DFT results

Calculations on Cd substituting for Mn in MnBiO4 (Cmmm) (1 in 4) with PBEsol yield a ΔE_sub of 2.5 eV. With r²SCAN+D3(BJ), we obtain for Zr₃S₅Te (P31m) a calculated E_g (direct) of 1.315 eV. With SevenNet-l3i5+D3(BJ) (machine-learned potential), we obtain for Lu₂Zr₂O₇ (C2/m) an E_f of -3.5 eV atom⁻¹. Calculations on Hf₂Nb₂TiC₅ (R3̄m) with r2SCAN yield a cell length a of 3.195 Å and a c of 39.05 Å. With PBEsol, we obtain for Ba₃NiO₄ (R3̄c) an E_f of -2.2 eV atom⁻¹. With PBEsol, we obtain for the (010) surface of Ca3YZr2N6 (C2/m) (15.1 Å film) an electron work function of 3.8 eV. Calculations on SrCaMnSe₃ (Cmcm) with PBEsol (remark: not the ground state) yield a largest single-site spin moment (m_max) of 4.073 μ_B. Calculations on a (101̄0) slab of YbAuSb (P6₃mc) (16.1 Å slab) with r2SCAN yield a mean distance to the closest neighbouring atom of 2.844 Å, a height difference between the highest and lowest nuclei in the film of 15.04 Å and a smallest interatomic separation of 2.700 Å. Calculations on a tantalum atom occupying a zirconium lattice site (Ta_Zr) in Zr₂AgS₄ (I4₁/amd) (site fraction 1/8) with HSE06 yield a ΔE_sub of 2.0 eV. With PBEsol, we obtain for ordered GeS₀.₅Se₀.₂₅Te₀.₂₅ (R3m) a conduction-band effective mass of 0.14 mₑ. With LDA, we obtain for a (100) slab of TaFeSi (Pnma) (9.2 Å slab) (remark: doubtful: the result may owe much to the strain of another method's geometry) an electron work function of 4.9 eV. With rMS-RPBEl, we obtain for a neutral Ga vacancy (next to 3 Ru and 6 Sc) in ScRuGa (P-62m) (27-atom cell, from the pure elements) (remark: doubtful: it includes the strain energy of another functional's geometry) a formation enthalpy of 2.1 eV. Calculations on a (112̄0) slab of Ta₂VO₆ (P3̄1m) (7.7 Å slab) with r2SCAN yield a magnetization M of 0.3 Bohr magnetons per atom. With r²SCAN+D3(BJ), we obtain for a freestanding sheet of ordered Hf₀.₂Zr₀.₈Se₂ (C2/m) (2 ML) an energy of cleavage of 0.4 J/m2. With r²SCAN+SOC, we obtain for a (110) slab of CaLaZn (I4mm) (12.7 Å slab) an electron work function of 2.9 eV. With GFN1-xTB (tight binding), we obtain for ordered Ga₀.₇₅Al₀.₂₅P₀.₇₅As₀.₂₅ (Pm) a B_0 of 67 GPa. Calculations on Ni₂SnSb (P6̄m2) with HSE06 (remark: doubtful: it includes the strain energy of another functional's geometry) yield an E_f of -0.3 eV atom⁻¹. Calculations on a palladium atom occupying a copper lattice site (Pd_Cu) in Pt₅Cu₂Ga (Pbam) (site fraction 1/8) with r2SCAN yield a cell length a of 5.412 Å, a unit-cell edge length b of 10.77 Å, a c of 3.932 Å, an avg. dopant–NN distance (12 neighbors) of 2.758 Å and a relative change in volume per atom of 0.731 %. Calculations on the (11-20) surface of ZrNb3N4 (P-6m2) (7.5 Å film) with HSE06 yield an electron work function of 3.9 eV. Calculations on Bi₄Te₄SO (P2/m) with HSE06+D3(BJ) yield a V/N of 27 Å3/atom. With PBEsol, we obtain for a manganese atom occupying a cobalt lattice site (Mn_Co) (site 3 of 3) in Co₃NiCu₃ (R3m) (doped with 8.33% manganese) an electronic DOS in a window of about ±0.4 eV centered on the Fermi energy of 0.938 states/eV per atom, a spin polarization around the Fermi energy of -53.26 %, a net spin magnetic moment per cell of 21.54 μ_B and a largest single-site spin moment (m_max) of 2.836 μ_B. With HSE12, we obtain for Mg substituting for Ca in RbCaH2F (P4/mmm) (1 in 6) a calculated maximum gap around the Fermi energy of 4.429 eV and a calculated occupied-unoccupied gap of 4.429 eV. With HSE06, we obtain for a (010)-oriented slab of Sr₂CuGe₂ (approximately 9 Å thick, indexed in the ordered unit cell, with Ba on the outermost Sr sites) an electron work function of 2.6 eV. With vdW-DF3-opt2, we obtain for a (100) slab of HfSnGe₂O₈ (Cmmm) (9.7 Å slab) an electron affinity χ of 7.1 eV.